{"compound": "CH3CH2C(O)CHCHCHCH(a) → CH3CH2C(O)CCHCHCH(a) + H(a) on the Co(0001) facet", "method": "harmonic transition-state theory on rev-vdW-DF2", "remark": "this method missed its lab check on barriers", "log10 of the forward rate constant in s⁻¹ (200 °C)": 7.9, "log10 of the forward rate constant in s⁻¹ (300 °C)": 8.8, "log10 of the forward rate constant in s⁻¹ (400 °C)": 9.5, "log10 of the backward rate constant in s⁻¹ (300 °C, per site at unit coverages)": 6.5}
{"compound": "zb-AlN:Ca,Zr with Ca on 8.33% and Zr on 8.33% of cation sites", "system": "stress-free, one quasi-random Al40Ca4Zr4N48 cell", "method": "PBEsol", "remark": "not checked against measurements", "lattice constant a [Å]": 4.491}
{"compound": "BCl2(a) → BCl(a) + Cl(a) on the Rh(111) facet", "method": "RPBE//rev-vdW-DF2", "remark": "not checked against measurements", "reaction energy (each species adsorbed separately) [eV]": -0.92}
{"compound": "t-PbTiO3(001) (space group P4mm) between Ni-terminated NiAl(001) electrodes in short circuit", "system": "17 cation planes thick, ending in PbO, CsCl-type NiAl strained to fit the film, abrupt single-domain model", "method": "PBEsol on r2SCAN+rVV10 geometries", "remark": "not checked against measurements; a band edge may be pinned at the Fermi level", "out-of-plane electric field in the film (negative if it opposes the polarization) [MV/cm]": -1.9}
{"compound": "wurtzite Al0.67Sc0.33N alloyed with Zn at 4.17% of the metal sites and O at 4.17% of the non-metal sites", "system": "stress-free, one quasi-random Al30Sc16Zn2N46O2 cell", "method": "HSE06", "longitudinal sound speed along c at open circuit [km/s]": 8.53}
{"compound": "SiHCH3(ads) → CH3(ads) + SiH(ads) on C49-TiSi2(021) (Si termination, a < c < b)", "method": "r2SCAN+rVV10//rev-vdW-DF2", "remark": "not checked against measurements", "reaction energy (each species adsorbed separately) [eV]": -0.45}
{"compound": "Zn-Hf co-doped wurtzite AlN with 8.33% Zn and 8.33% Hf on the cation sites", "system": "(0001) film at 0% biaxial strain, one quasi-random Al40Zn4Hf4N48 cell", "method": "LDA", "remark": "the same calculation in r2SCAN+rVV10 missed its lab check", "optical permittivity perpendicular to c": 4.94, "optical permittivity along c": 5.26}
{"compound": "wurtzite GaN", "space_group": "P63mc", "system": "Hg on Ga's site, charge -1, no free-carrier scattering, 1e20 defects/cm³, averaged over directions", "method": "r2SCAN + T-matrix and Boltzmann transport", "remark": "this method missed its lab check on dopants that give free carriers; the defect's scattering is probably a little low", "lattice thermal conductivity at 200 K [W/(m K)]": 121, "lattice thermal conductivity at 400 K [W/(m K)]": 76.0, "lattice thermal conductivity at 600 K [W/(m K)]": 57.2}